DFT results

Within DFT (LDA), FePt2Zn (space group P4/mmm) (+2.4% biaxial strain in the (001) plane) is found to have a mean in-plane stress σ_∥ (positive = tensile) of 5.750 GPa. Within DFT-PBEsol, AuRhGeS4 (space group Imma) (-2.25% biaxial strain in the (100) plane, other dimensions held) is found to have a mean in-plane stress σ_∥ (positive = tensile) of -6.230 GPa.